- Sn3Ge6C in R3m: GFN1-xTB (tight binding) cell volume per atom 23.9 Å^3/atom
- Na2BePbP2 (sodium beryllium lead phosphide) in P3m1, (0001) plane strained biaxially by -1%: DFT-PBEsol cell volume per atom 21.2 Å^3/atom
- WNb5Al2 intermetallic in P-4m2, lattice fixed to that of WMo5Al2: r2SCAN+D3(BJ) DOS within ~0.2 eV of EF 1.117 states/eV per atom
- GaAl3P3Sb in R3m: DFT (LDA) electron effective mass m* 0.23 m0
- ordered Ga0.625Al0.375Sb in Amm2: DD-PBE0 calculated minimum direct energy gap 0.682 eV
- Mg4Pd3Cu intermetallic in Cmcm: DFT (r2SCAN) cell volume per atom 15.6 Å^3/atom
- Mg3La3NiPd2 intermetallic in P-62m, +2% biaxial strain parallel to (10-10), zero out-of-plane strain: DFT (r2SCAN) DOS within ~0.2 eV of EF 0.764 states/eV per atom, E(ε) − E(0) 7.757 meV atom⁻¹, avg. in-plane stress (+ = tension) 2.506 GPa
- Cu2ZnTiS2Se2 in Fmm2: PET-MAD-S 1.6 (machine-learned potential) formation energy -0.83 eV per atom
- PbCd4S3Se2 in R3m: DFT (r2SCAN) cell volume per atom 28.5 Å^3/atom
- LuOH in R-3m: DFT (r2SCAN) calculated minimum direct energy gap 4.066 eV
- CsMgBiCl6 (cesium magnesium bismuth chloride) in P312, external pressure of 3 GPa: DD-RSH-CAM calculated minimum direct energy gap 6.194 eV, median photon energy of the optical transitions 11.65 eV
- Cr4MoN3 (chromium molybdenum nitride) in P6_3/mmc: LAK DOS within ~0.4 eV of EF 0.460 states/eV per atom, largest single-site spin moment (m_max) 2.682 μ_B
- HfAg in P4/nmm: BLYP cell volume per atom 20.4 Å^3/atom
- Bi2Si3O9 in P63/m, at 4 GPa: DFT (r2SCAN) relative change in volume ΔV/V0 -5.272 %
- V3Rh2Pt intermetallic in P4/mmm: DFT (r2SCAN) cell volume per atom 13.6 Å^3/atom
- Ba2Cu4Sn3Bi intermetallic in P-4m2, (100) plane strained biaxially by -2%: DFT-PBEsol E(ε) − E(0) 6.242 meV atom⁻¹, avg. in-plane stress (+ = tension) -2.171 GPa
- CoCu6Al7 intermetallic in P2/m, (001) plane strained biaxially by -0.75%: DFT (r2SCAN) calculated electronic band gap 0.00 eV
- Al2GeS in I-42d, external pressure of 6 GPa: TASK strong-absorption onset (α = 10 μm⁻¹) 3.139 eV, reflectivity at 589 nm 25.02 %, refractive index at a wavelength of 589 nm 3.001, extinction coefficient at 589 nm 0.001, refractive index at a wavelength of 193 nm 2.034, extinction coefficient at 193 nm 2.324
- CsSnH (cesium tin hydride) in P2_1/m: vdW-DF calculated electronic band gap 0.56 eV
- ordered In0.6Al0.4P0.6As0.4 in R3m, external pressure of 4 GPa: hybrid DFT (HSE06) calculated minimum direct energy gap 1.754 eV
- ordered PbSr0.5Ca0.5Te2 in P2/m: HSE12 calculated electronic band gap 2.27 eV
- Ta4V3 in P6/mmm: DFT-PBEsol DOS within ~0.2 eV of EF 1.055 states/eV per atom, shear modulus (VRH average) 62.84 GPa, isotropic Young's modulus in the Voigt–Reuss–Hill (VRH) scheme 171.1 GPa, elastic constant C11 273.9 GPa, elastic constant C12 175.0 GPa, elastic constant C13 153.0 GPa
- Hf3MnPd12 intermetallic in P4/mmm: PBEsol+DMFT largest screened d-shell local moment in the paramagnetic phase 4.176 μ_B, largest instantaneous d-shell magnetic moment 4.244 μ_B
- Sn2Mn3S3Se2 in R3m: TASK net spin moment 1.43 μB per atom
- Sc2C3N6 in R-3c, at 5 GPa: hybrid DFT (HSE06) relative change in volume ΔV/V0 -6.347 %
- V2OF5 in C2, -3.6% biaxial strain in the (001) plane: DFT-PBEsol DOS within ~0.2 eV of EF 0.544 states/eV per atom, spin polarisation near the Fermi level 100 %, E(ε) − E(0) 3.822 meV atom⁻¹, avg. in-plane stress (+ = tension) -1.291 GPa
- YPt5 intermetallic in Cm: PBEsol+SOC DOS within ~0.4 eV of EF 0.853 states/eV per atom
- Gd2Mo2O7 (gadolinium molybdenum oxide) in C2/m: PBEsol+DMFT (remark: 4f levels left out) calculated electronic band gap 0.00 eV
- Mn3HgS4 (manganese mercury sulfide) in Pmm2: HSE12s (remark: not the ground state) calculated electronic band gap 1.69 eV
- Hf3Sn2S3Se7 in P3m1: rev-vdW-DF2 formation energy -1.05 eV per atom
- Sr2AgGa in R3m: PET-OMat-S (machine-learned potential) cell volume per atom 36.1 Å^3/atom
- Ni7Pd2 in P-62m: WC DOS within ~0.2 eV of EF 1.873 states/eV per atom, spin polarisation near the Fermi level -79.02 %, largest single-site spin moment (m_max) 0.763 μ_B